According to r²SCAN, Ba2CuO3 [Immm] has a density of states within about 0.4 eV of the Fermi energy of 0.121 states/eV per atom. According to GGA-PBEsol, Cu substituting for Co (site 1 of 2) in Mn4RuCo3 [Pmmm] (1 in 12) has a density of states within about 0.4 eV of the Fermi energy of 0.962 states/eV per atom, a spin polarization near the Fermi level of 59.02 %, a total magnetization of the cell of 58.7 Bohr magnetons and a maximum local spin moment of 2.758 Bohr magnetons. According to GGA-PBEsol, PtPd3Te8 [P-3m1] has a density of states within about 0.4 eV of the Fermi energy of 0.466 states/eV per atom, a Voigt–Reuss–Hill shear modulus of 34.10 GPa, a VRH-averaged elastic modulus E of 87.99 GPa, a second-order elastic constant C11 of 138.6 GPa, a second-order elastic constant C12 of 53.78 GPa and a second-order elastic constant C13 of 46.83 GPa. At the GGA-PBEsol level, MoNi2Si3 [R3m] shows a density of states within about 0.4 eV of the Fermi energy of 0.477 states/eV per atom.